Simulation summary

compound  symmetry  system  functional  remark  E_vac − E_CBM [eV]
CoNbO₄  C2/m  (100) slab, t_film = 11.5 Å  PBEsol  doubtful: the cells may differ in a second way, such as a distortion that only some of them made, so their differences needn't come from the stated change  6.77